Simulation summary

| compound | space group | functional | result |
|---|---|---|---|
| RbCaH3 | Pm-3m | DFT-HSE06 | calculated energy band gap 4.45 eV |
| NaAgC₂ (sodium silver carbide) | No. 123 | DD-r²SCANH with spin-orbit coupling | smallest vertical gap relative to the band gap Eg, both from DD-r2SCANH 0.73 eV |
| La₂NiZrO₆ (lanthanum nickel zirconium oxide) | No. 14 | DFT-PBE | cell volume per atom 13.4 Å3/atom |
| BaSi₃ (barium silicide) | No. 139 | DFT-PBE | ΔHf -0.19 eV per atom |
| TiCuB (titanium copper boride) | No. 63 | DFT-PBE | calculated energy band gap 0.00 eV |
| MgGaSe₂Br | No. 156 | DFT-HSE06 | calculated energy band gap 1.98 eV |
| NiF₃ (nickel fluoride) | No. 225 | r²SCAN+U | maximum on-site magnetic moment 1.54 Bohr magnetons; magnetic polarization J 0.23 T; energy advantage of parallel spin alignment over the best alternative arrangement 29.9 meV per magnetic atom |
| RuSeS | Pmn21 | DFT-r2SCAN | magnetization M 0.00 μB per atom |
| Ti₃W₂Mo₄C₉ (titanium tungsten molybdenum carbide) | No. 166 | DFT-r2SCAN | theoretical density 9.07 g/cm3; cohesive energy (E_coh) 7.20 eV per atom; total DOS at the Fermi energy 0.12 per eV per atom |
| Na₆BiH₂Cl | No. 31 | DFT-HSE06 | calculated energy band gap 1.95 eV |
| Al3RhO6 | R3 | r²SCAN+rVV10 | ΔHf -2.72 eV per atom |
| La-Hf-Zn compound LaHf₂Zn₉ | No. 166 | DFT-r2SCAN | cell volume per atom 16.8 Å3/atom |